[transition-state theory on rev-vdW-DF2//r2SCAN+rVV10] (0001)-oriented α-quartz (SiO2) with 9.7 × 10¹⁴ geminal surface hydroxyls per cm², etch step (*O)2SiF2 + CF4(g) → (*O)SiF3 + *OCF3 (CF4 breaking the Si-O back bond), 1.44 nm² slab model (remark: r2SCAN+rVV10 missed its lab check on barriers; a lower path may exist): log₁₀ of the barrier-crossing rate (s⁻¹ per free site) from the gas phase at 25 °C and 1 Torr = -68.2, log₁₀ of the barrier-crossing rate (s⁻¹ per free site) from the gas phase at 250 °C and 1 Torr = -38.5, log₁₀ of the barrier-crossing rate (s⁻¹ per free site) from the gas phase at 600 °C and 1 Torr = -22.5, log10 of the elementary-step rate constant in s⁻¹ from the adsorbed state at T = 25 °C = -59.9
[r2SCAN] amorphous InGaZnO4 (cooled at 3 K/ps), O atom (of a hydroxyl; neighbours Ga at 1.86 Å (which has 4 O), Zn at 1.95 Å (2 O); H at 0.993 Å; 0.99 Å from the defect) at interstitial H (charge -1; as a hydroxyl; nearest metals Ga at 2.4 Å, Zn at 2.5 Å, Ga at 2.5 Å, Zn at 2.7 Å and Zn at 2.8 Å) (remark: not checked against measurements; a learned potential made the glass; it may ionize in a larger cell; metals trap two of the electrons, and in HSE06 such forms are almost never as stable as charge +1; includes a lasting rearrangement of the glass; without the cell's charged background, about 0.2 eV higher per unit of positive charge; with the core hole its sign may differ): initial-state O 1s core-level shift (CLS) from the mean O binding energy in the defect-free film = 0.04 eV, initial-state oxygen 1s core-electron binding energy minus that of the same atom without the defect = -0.52 eV
[r2SCAN+rVV10] F-terminated m-HfO2(-111) (18.3 F nm⁻²), reaction Hf(Me2amd)3* + F* → Hf vacancy + HfF(Me2amd)3(g) (Me2amd = N,N'-dimethylacetamidinate) at a top Hf atom (originally bonded to already come out onto the surface, 6.3 Å from its site, and has 6 F), with surface reconstruction, 1.31 nm² surface cell (remark: not checked against measurements; the surface has many rebuilt forms, and lower ones may exist; the surface is metastable, as it has a lower form): desorption energy (E_des) of the etch product = 4.35 eV
[rev-vdW-DF2] (2×1) Si(001) with H termination everywhere else, band of the Ge-H stretch of GeH bonded to Ge and two Si (one mode per cell) at the reacting site after the step SiH4(g) → SiH3* + H* (at the two atoms of one dimer (bare Ge and bare Ge)), A_cell = 2.4 nm² (remark: the product may have lower forms): mean length of the bonds involved in the stretch = 1.555 Å
[HSE06//r2SCAN+rVV10] β-Si3N4(0001) with 6.0 OH and 6.0 NH per nm², after replacing 4.0 OH per nm² by Cl, reaction OH(surface) + 1/2 Cl2(g) → Cl(surface) + 1/2 O2(g) + 1/2 H2(g), A = 1.50 nm² per surface cell (remark: not checked against measurements; the starting surface has a lower form): average ΔE of reaction over the coverage range from zero to the present coverage = 1.90 eV
[HSE06] polar orthorhombic (Pca21) HfO2 with Ta on 12.5% of the cation sites and N on 6.25% of the anion sites, cell and ions relaxed to zero stress, single Hf28Ta4O60N4 SQS cell, single-domain state, 1 along the long axis, 3 along P measured from the fluorite phase (remark: not checked against measurements): C11 = 382 GPa, C22 = 431 GPa, C33 = 431 GPa, C23 = 139 GPa, C13 = 107 GPa, C12 = 141 GPa
[r2SCAN+rVV10] AlN(10-10), with one NH2 on each top Al and one H on each top N, after replacing 4.3 NH2 per nm² by Cl, A = 0.93 nm² per surface cell: Q_Bader (mean) of added Cl bound to 1 Al = -0.83 e, mean Cl-Al bond distance for added Cl coordinated to 1 Al = 2.179 Å
[optB88-vdW//rev-vdW-DF2] reaction Ru(PhEt)(chd)* + O* → Ru(cyclo[C(CHCH3)CHCHCHCHCH])(chd)* + OH* on Ru(0001) precovered with 5.0 O per nm², 1.59 nm² cell, PhEt: ethylbenzene, chd: 1,3-cyclohexadiene (remark: the same calculation in rev-vdW-DF2 missed its lab check on clean surfaces' barriers; the clean surface's cell may differ in width): transition-state energy relative to that on the clean surface, both referenced to the gas phase = 0.68 eV
[r2SCAN] 4H-SiC (P63mc) with Al on 2.78% of the C sites (1.3×10²¹ cm⁻³), periodic array of neutral dopants, site beside 4 Si (quasi-cubic), at the undoped r2SCAN lattice, site symmetry 3m, no spin-orbit coupling (remark: not checked against measurements; another form is close in energy, and other methods may prefer it): VBM shift upon doping, with host-core alignment = -0.166 eV, Bloch character retained by the valence band edge = 78 %, projection of the VBM state onto Al = 0.6 %, VBM exchange splitting ΔEex (minority − majority) = 0.015 eV, EC(doped) − EC(undoped) with the host cores aligned = 0.081 eV, spectral weight PKm(k) of the conduction band edge state = 94 %
[harmonic transition-state theory on rev-vdW-DF2] the reaction hfac* + N2H4* → Hhfac* + NH2NH* on Cu(111), Hhfac: hexafluoroacetylacetone (enol), hfac: hexafluoroacetylacetonate (remark: this method missed its lab check on barriers): log10 of the reverse rate constant in s⁻¹ at 300 °C, per site at unit coverages = 11.6
[r2SCAN] sulfur substituted for nickel at the coincidence-site-lattice (CSL) interface of NiAl(110) and Ru(0001), solute coverage 1 atom per 0.93 nm², 8:15 coincidence cell, 30° rotation, Ru strained -0.2% and -2.2% (remark: this method missed its lab check; an idealized interface, with no sites tried inside the Ru; the conductor would break within itself first): Rice-Wang change in work of separation per solute atom, solute on the Ru fracture surface (negative if embrittling) = -2.24 eV, ΔW_sep per unit area, solute staying with the Ru slab on separation = -0.39 J/m²
[HISS] near-interfacial V_O defect with one N atom added, a-Al2O3 on a-InGaZn4O7, at a depth of 2.2 Å in amorphous InGaZn4O7 from interface 1 (remark: one site in one model; not checked against measurements): Eb(N) at constant q = +1 (vs. free N atom, Eb > 0 means bound) = 3.20 eV, Eb(N) at constant q = 0 (vs. free N atom, Eb > 0 means bound) = 4.31 eV, energy required to remove the N atom to a free atom, with the Fermi level at the CBM of amorphous InGaZn4O7 = 5.39 eV
[r2SCAN] amorphous In2O3 containing one interstitial O2 molecule, charge 0, as a triplet O2 molecule, with O bonded to no metal, and O bonded to In at 2.62 Å (remark: a learned potential made the glass): bond distance R_O–O = 1.209 Å, maximum harmonic wavenumber ν̃_max of the defect atoms, host held fixed = 1528 cm-1, average Bader charge of those O atoms = -0.09 e
[rev-vdW-DF2] the reaction W(OH)F4* + H* → WF4* + H2O* on Si-terminated tetragonal WSi2(112) (remark: this method puts whole depositions too far uphill): ΔE_rxn (species adsorbed separately) = 1.32 eV
[B2GP-PLYP-D3(BJ)//ωB97X-D3(BJ)] gaseous WCl5(AsH3)⁻, triplet, anion of: (arsine)pentachlorotungsten (remark: the singlet is spin-contaminated, so the true gap is probably about twice this): electronic energy of the singlet state with respect to the triplet state = 0.30 eV
[optB88-vdW//rev-vdW-DF2] atomic zinc adsorbed on iridium (111) (remark: the same calculation in rev-vdW-DF2 missed its lab check on binding energies): G_ads (harmonic), 10 Pa, 200 °C = -0.70 eV, G_ads (harmonic), 10 Pa, 300 °C = -0.50 eV, G_ads (harmonic), 10 Pa, 400 °C = -0.30 eV